Simulation summary

With PBEsol on HSE06 geometries, we obtain for the Mo(Hf) defect in monoclinic hafnium(IV) oxide (charge -1, spin 3/2, about C1 symmetry, nucleus: Mo with 6 O at 2.02 to 2.24 Å, part of the defect and with the most spin) (remark: not checked against measurements) a quadrupole coupling constant e²qQ/h of ⁹⁵Mo of -0.73 MHz.